Computed values

| crystal | space group | system | method | remark | result |
|---|---|---|---|---|---|
| orthorhombic tridymite (silica) | C222_1 | +0.75% biaxial strain in the (001) plane | PBEsol | - | strain-induced change in total energy 0.168 meV atom⁻¹; mean biaxial stress (tension positive) 0.491 GPa |
| CePd2Si2 | I4/mmm | -2.4% biaxial strain in the (001) plane | PET-OMat-S (machine-learned potential) | - | strain-induced change in total energy 8.945 meV atom⁻¹; mean biaxial stress (tension positive) -3.512 GPa |
| delafossite PdCoO2 | R-3m | -0.5% uniaxial strain along [11-20] | PET-OMat-S (machine-learned potential) | - | strain-induced change in total energy 0.218 meV atom⁻¹; σ (uniaxial, tension positive) -1.240 GPa |
| potassium chromite | C2/m | -1% biaxial strain in the (100) plane | PET-OMat-S (machine-learned potential) | - | strain-induced change in total energy 1.721 meV atom⁻¹; mean biaxial stress (tension positive) -2.199 GPa |
| NbWIr6 | P-6m2 | -1% uniaxial strain along [0001] | CHGNet 0.3.0 (machine-learned potential) | - | strain-induced change in total energy 0.748 meV atom⁻¹; σ (uniaxial, tension positive) -1.556 GPa |
| GaBAs2 | R3m | -1.5% biaxial strain in the (0001) plane | PBEsol | - | strain-induced change in total energy 5.531 meV atom⁻¹; mean biaxial stress (tension positive) -3.180 GPa |
| Li2GeWO6 | R-3 | +2.4% biaxial strain in the (10-10) plane | PBE | - | strain-induced change in total energy 11.28 meV atom⁻¹; mean biaxial stress (tension positive) 7.996 GPa |
| TiTaAl6 | P4/mmm | +1% biaxial strain in the (001) plane | EAM (force field) | doubtful: it relaxed to a cell whose proportions differ from the given one's by over 8% | strain-induced change in total energy 0.571 meV atom⁻¹; mean biaxial stress (tension positive) 0.609 GPa |